When VAg3S4 (P-43m) is calculated with r2SCAN+rVV10, the pressure coefficient of the band gap dE_g/dP is 36.0 meV/GPa, the theoretical dE_g/d ln V is -0.97 eV, the theoretical slope of the minimum direct gap vs. ln(V/V_0) is -1.30 eV and the bulk modulus is 27.0 GPa.